First-principles data

* N_O in a-InGaZnO4 (cooling rate 270 K/ps), O site coordinated by one Ga (1.90 Å), two Zn (1.98, 2.05 Å) and one In (2.19 Å) in the pristine host, Fermi level at CBM, relative to ½N2 and ½O2: HSE06 (relaxed in HSE06) (remark: a learned potential made the glass; not checked against measurements, and a related check on crystals missed; one site in one model) energy required to form the defect in charge state +1 5.59 eV, energy required to form the defect in charge state 0 4.77 eV, energy required to form the defect in charge state -1 3.90 eV
* the gas-phase reaction Ca(OiPr)2 → CaH(OiPr) + Me2CO: PBE0-D3(BJ) (remark: not checked against measurements) reaction enthalpy change, ΔH_rxn (298 K) 213.8 kJ/mol, entropy of reaction at 298 K and 1 bar 179 J/(mol K)